Within r²SCAN, K<sub>4</sub>TcO<sub>5</sub> [I4] is found to have a zz component of the K electric-field-gradient tensor in its principal axis system of -3.46 ×10²¹ V/m², a η<sub>Q</sub>(K) of 0.58, a magnitude of C<sub>Q</sub>(K) of 5.05 MHz, a highest zero-field quadrupole resonance frequency of the K nuclei of 2.66 MHz, a zz component of the Tc electric-field-gradient tensor in its principal axis system of 34.1 ×10²¹ V/m² and a η<sub>Q</sub>(Tc) of 0.00.

Within r²SCAN, CaLa<sub>3</sub>Si<sub>8</sub> [P-4m2] is found to have a zz component of the Ca electric-field-gradient tensor in its principal axis system of -0.61 ×10²¹ V/m², a η<sub>Q</sub>(Ca) of 0.00, a magnitude of C<sub>Q</sub>(Ca) of 0.600 MHz and a highest zero-field quadrupole resonance frequency of the Ca nuclei of 0.129 MHz.

Within r²SCAN, AgZn<sub>2</sub>In<sub>2</sub> [C2/c] is found to have a zz component of the Ag electric-field-gradient tensor in its principal axis system of 6.76 ×10²¹ V/m², a η<sub>Q</sub>(Ag) of 0.92, a zz component of the Zn electric-field-gradient tensor in its principal axis system of -2.00 ×10²¹ V/m², a η<sub>Q</sub>(Zn) of 0.73, a magnitude of C<sub>Q</sub>(Zn) of 5.91 MHz and a highest zero-field quadrupole resonance frequency of the Zn nuclei of 1.63 MHz.

BaMg<sub>2</sub>Hf<sub>2</sub>O<sub>7</sub> [I4/mmm] was studied in r²SCAN, where its zz component of the Ba electric-field-gradient tensor in its principal axis system equals -4.09 ×10²¹ V/m², its η<sub>Q</sub>(Ba) equals 0.00, its magnitude of C<sub>Q</sub>(Ba) equals 23.4 MHz, its highest zero-field quadrupole resonance frequency of the Ba nuclei equals 11.7 MHz, its zz component of the Mg electric-field-gradient tensor in its principal axis system equals 1.17 ×10²¹ V/m² and its η<sub>Q</sub>(Mg) equals 0.00.

CdSbAt [P2<sub>1</sub>/m] was studied in r2SCAN+rVV10, where its zz component of the Cd electric-field-gradient tensor in its principal axis system equals -9.05 ×10²¹ V/m², its η<sub>Q</sub>(Cd) equals 0.24, its zz component of the Sb electric-field-gradient tensor in its principal axis system equals -31.0 ×10²¹ V/m², its η<sub>Q</sub>(Sb) equals 0.49, its magnitude of C<sub>Q</sub>(Sb) equals 408 MHz and its highest zero-field quadrupole resonance frequency of the Sb nuclei equals 117 MHz.

Within r²SCAN, Mn<sub>3</sub>RhS<sub>6</sub> [R-3] is found to have a zz component of the Rh electric-field-gradient tensor in its principal axis system of -1.65 ×10²¹ V/m², a η<sub>Q</sub>(Rh) of 0.73, a zz component of the S electric-field-gradient tensor in its principal axis system of 6.87 ×10²¹ V/m², a η<sub>Q</sub>(S) of 0.16, a magnitude of C<sub>Q</sub>(S) of 11.5 MHz and a highest zero-field quadrupole resonance frequency of the S nuclei of 5.79 MHz.

Within r²SCAN, Zr<sub>4</sub>MnIr<sub>3</sub> [I4/mmm] is found to have a zz component of the Zr electric-field-gradient tensor in its principal axis system of -2.16 ×10²¹ V/m², a η<sub>Q</sub>(Zr) of 0.43, a magnitude of C<sub>Q</sub>(Zr) of 9.21 MHz, a highest zero-field quadrupole resonance frequency of the Zr nuclei of 2.67 MHz, a zz component of the Mn electric-field-gradient tensor in its principal axis system of 0.26 ×10²¹ V/m² and a η<sub>Q</sub>(Mn) of 0.00.

Li2UZr2Se6 [C2/m] was studied in r²SCAN, where its zz component of the Li electric-field-gradient tensor in its principal axis system equals 0.02 ×10²¹ V/m², its zz component of the Zr electric-field-gradient tensor in its principal axis system equals -1.88 ×10²¹ V/m², its η<sub>Q</sub>(Zr) equals 0.44, its magnitude of C<sub>Q</sub>(Zr) equals 7.98 MHz and its highest zero-field quadrupole resonance frequency of the Zr nuclei equals 2.31 MHz.

NaLaGa<sub>4</sub> [P-6m2] was studied in r²SCAN, where its zz component of the Na electric-field-gradient tensor in its principal axis system equals 0.07 ×10²¹ V/m², its η<sub>Q</sub>(Na) equals 0.00, its magnitude of C<sub>Q</sub>(Na) equals 0.176 MHz, its highest zero-field quadrupole resonance frequency of the Na nuclei equals 0.088 MHz, its zz component of the La electric-field-gradient tensor in its principal axis system equals 3.05 ×10²¹ V/m² and its η<sub>Q</sub>(La) equals 0.00.

Rb<sub>3</sub>TcN<sub>3</sub> [P2<sub>1</sub>/c] was studied in r²SCAN, where its zz component of the Tc electric-field-gradient tensor in its principal axis system equals -7.15 ×10²¹ V/m², its η<sub>Q</sub>(Tc) equals 0.70, its magnitude of C<sub>Q</sub>(Tc) equals 22.3 MHz and its highest zero-field quadrupole resonance frequency of the Tc nuclei equals 3.57 MHz.

Within r²SCAN, YCuAl [P-62m] is found to have a zz component of the Y electric-field-gradient tensor in its principal axis system of -1.57 ×10²¹ V/m², a η<sub>Q</sub>(Y) of 0.95, a zz component of the Al electric-field-gradient tensor in its principal axis system of 0.64 ×10²¹ V/m², a η<sub>Q</sub>(Al) of 0.03, a magnitude of C<sub>Q</sub>(Al) of 2.26 MHz and a highest zero-field quadrupole resonance frequency of the Al nuclei of 0.678 MHz.

Within r²SCAN, K<sub>2</sub>NaTlF<sub>6</sub> [Fm-3m] is found to have a zz component of the K electric-field-gradient tensor in its principal axis system of 0.00 ×10²¹ V/m², a zz component of the Na electric-field-gradient tensor in its principal axis system of 0.00 ×10²¹ V/m², a zz component of the Tl electric-field-gradient tensor in its principal axis system of 0.00 ×10²¹ V/m², a zz component of the F electric-field-gradient tensor in its principal axis system of 8.26 ×10²¹ V/m² and a η<sub>Q</sub>(F) of 0.00.

Within r2SCAN+rVV10, Cs<sub>3</sub>Mg<sub>2</sub>CdCl<sub>9</sub> [P-3m1] is found to have a zz component of the Mg electric-field-gradient tensor in its principal axis system of 0.023 ×10²¹ V/m², a η<sub>Q</sub>(Mg) of 0.00, a magnitude of C<sub>Q</sub>(Mg) of 0.110 MHz, a highest zero-field quadrupole resonance frequency of the Mg nuclei of 0.033 MHz, a zz component of the Cd electric-field-gradient tensor in its principal axis system of -0.33 ×10²¹ V/m² and a η<sub>Q</sub>(Cd) of 0.00.

Within r²SCAN, La<sub>3</sub>Pt<sub>4</sub>Al<sub>2</sub> [C2/m] is found to have a zz component of the Al electric-field-gradient tensor in its principal axis system of 1.43 ×10²¹ V/m², a η<sub>Q</sub>(Al) of 0.81, a magnitude of C<sub>Q</sub>(Al) of 5.08 MHz and a highest zero-field quadrupole resonance frequency of the Al nuclei of 1.39 MHz.

Y<sub>2</sub>PtSn [P2<sub>1</sub>/m] was studied in r²SCAN, where its zz component of the Sn electric-field-gradient tensor in its principal axis system equals -5.61 ×10²¹ V/m² and its η<sub>Q</sub>(Sn) equals 0.63.

Within r2SCAN+rVV10, RbHgUCl<sub>6</sub> [P-31c] is found to have a zz component of the Rb electric-field-gradient tensor in its principal axis system of 1.97 ×10²¹ V/m², a η<sub>Q</sub>(Rb) of 0.00, a magnitude of C<sub>Q</sub>(Rb) of 6.37 MHz, a highest zero-field quadrupole resonance frequency of the Rb nuclei of 3.18 MHz, a zz component of the Cl electric-field-gradient tensor in its principal axis system of 4.57 ×10²¹ V/m² and a η<sub>Q</sub>(Cl) of 0.38.